Calculated properties

Crystal, System, Method, Remark, Result
carbon at the coincidence-lattice interface between the (111) face of Ir and the (0001) face of Ti, "one solute atom per 1.02 nm², with Ti strained 2.7% and 2.7% to fit a 16:13 surface-cell match at 13.9° rotation", DFT (r2SCAN), "not checked against measurements; an idealized interface, with no sites tried inside the Ti; the interface's composition is only metastable; a lower structure may exist; the conductor would break within itself first", free-surface segregation energy from an interstitial site in bulk Ir (negative if bound) (solute on the Ti fracture surface) -3.48 eV
C segregated at the Σ3 (112)[1-10] symmetric tilt grain boundary in fcc Ir, A = 0.72 nm² per solute, DFT (r2SCAN), not checked against measurements, E(solute at its most stable site on either fracture surface) − E(solute on an interstitial site in bulk Ir) -2.57 eV